DFT results

Ba₆As₂ON (P2₁/c, no. 14)
functional: r²SCAN+rVV10
states at the Fermi level per eV per atom of its element (Ba 5d): 0.63
states at the Fermi level per eV per atom of its element (As 4s): 0.016
states at the Fermi level per eV per atom of its element (As 4p): 0.047
states at the Fermi level per eV per atom of its element (O 2p): 0.010
states at the Fermi level per eV per atom of its element (N 2p): 0.020

intermetallic Ni₂VGa (P4/mmm, no. 123)
functional: r²SCAN
magnetisation: 0.54 T
spin polarisation at Fermi level: 30 %

Mn(H₂PO₄)₂·2H₂O (P2₁/c, no. 14)
functional: r²SCAN+U+rVV10
mean Bader basin volume (Mn): 10.2 Å³
mean Bader basin volume (H): 1.4 Å³
mean Bader basin volume (P): 2.8 Å³
mean Bader basin volume (O): 16.4 Å³

intermetallic Y₅MgRh₄ (P4/mmm, no. 123)
functional: r²SCAN
mean Bader basin volume (Y): 16.0 Å³
mean Bader basin volume (Mg): 26.8 Å³
mean Bader basin volume (Rh): 27.1 Å³

ordered Ta₀.₇₅Nb₀.₂₅Mn₂ (P3m1, no. 156)
functional: r²SCAN
states at Fermi level with spin-orbit coupling: 0.75 per eV per atom
cohesive energy with spin-orbit coupling: 4.65 eV/atom

V2RuIr5 (Pbam)
functional: r²SCAN
wavelength (dip in reflectance): 620 nm
reflectance (dip in reflectance): 65 %

intermetallic VMn₂Ru₃ (P4/mmm, no. 123)
functional: r²SCAN
plasma frequency: 3.52 eV
rms Fermi velocity: 4.14 ×10⁵ m/s
resistivity times mean free path: 18.1 ×10⁻¹⁶ Ω m²
lowest plasma frequency: 2.29 eV
highest plasma frequency: 3.99 eV
resistivity times mean free path along best axis: 13.7 ×10⁻¹⁶ Ω m²

lithium calcium protactinium selenide (Li₃Ca₂PaSe₆) (C2/m, no. 12)
functional: r²SCAN shifted to the HSE06 gap
onset of direct absorption at 1 per μm: 2.96 eV
calculated onset above band gap: 0.13 eV
onset of direct absorption at 10 per μm: 3.28 eV
direct absorption at 589 nm: 0.00 per μm
efficiency of an ideal solar cell 0.5 μm thick by direct absorption: 4.7 %

cesium manganese chloride (Cs₂Mn₃Cl₈) (C2/m, no. 12)
functional: HSE06
calculated band gap: 4.9 eV

Er2Ru3Si5 (Ibam)
functional: r²SCAN
remark: 4f levels left out
calculated band gap: 0.0 eV

Ni2RhCu2 (C2/m)
functional: r²SCAN
mean Bader basin volume (Ni): 10.9 Å³
mean Bader basin volume (Rh): 14.9 Å³
mean Bader basin volume (Cu): 10.8 Å³

potassium lithium zinc sulfide (KLiZnS₂) (I4̄m2, no. 119)
functional: r²SCAN with spin–orbit coupling
r2SCAN gap with the coupling: 3.11 eV